GFN1-xTB (tight binding) gives Al₂AsP (R3m) a bulk modulus K of 69 GPa. PET-OMat-S (machine-learned potential) gives Ag2HgSnS2Se2 (C2) a bulk modulus K of 45 GPa. r²SCAN gives CuGe₂MnSr (I4̄m2) a bulk modulus K of 72 GPa. GGA-PBEsol predicts that CaO₆SeTi (P312) has a bulk modulus K of 114 GPa. SevenNet-l3i5+D3(BJ) (machine-learned potential) gives GaIn₃SSe₃ (R3m) a bulk modulus K of 31 GPa. MEAM (force field) gives MnFe6Co (Pmm2) a bulk modulus K of 179 GPa. r²SCAN gives Mg₂MnN₄P (Fmm2) a bulk modulus K of 164 GPa. GGA-PBEsol predicts that Ru₂Sc (Fd3̄m) has a bulk modulus K of 208 GPa. PET-OMat-S (machine-learned potential) gives Co₃RuSi₈ (Cmmm) a bulk modulus K of 167 GPa. GGA-PBEsol gives MgCd5S6 (C222) a bulk modulus K of 61 GPa. GGA-PBEsol gives Ga₃TiV₂ (Cmmm) a bulk modulus K of 151 GPa. PET-MAD-S 1.6 (machine-learned potential) gives Ag₂GeS₂Te (Imm2) a bulk modulus K of 49 GPa.